TaNbN in Cm; LAK; N(E) within ~0.4 eV of EF 0.358 states/eV per atom
Mg8LaZn4 in I4/mmm, Al substituting for Zn (site 1 of 2), 1 in 16; PBEsol (remark: doubtful); N(E) within ~0.4 eV of EF 0.343 states/eV per atom
GdAgIn in P6̄2m; MGGAC; N(E) within ~0.4 eV of EF 0.496 states/eV per atom; spin polarisation near the Fermi level -4.14 %; maximum local spin moment 6.940 μ_B
Pt₄Pd₃Al in C2/m, Tl incorporated on the Al sublattice (Tl_Al), 1/4 substitution; optB88-vdW; N(E) within ~0.4 eV of EF 0.994 states/eV per atom
Mo₁₅Co in Pm3̄m; PBEsol; N(E) within ~0.4 eV of EF 0.820 states/eV per atom; spin polarisation near the Fermi level -4.01 %; maximum local spin moment 1.263 μ_B
1T-niobium ditelluride; r2SCAN+SOC; N(E) within ~0.4 eV of EF 0.589 states/eV per atom
Rh₂Pd₁₃ in P1̄; HSE06; N(E) within ~0.4 eV of EF 0.633 states/eV per atom; spin polarisation near the Fermi level -72.61 %; maximum local spin moment 1.633 μ_B
InAl₂NAs₂ in Cm; r2SCAN; N(E) within ~0.4 eV of EF 0.051 states/eV per atom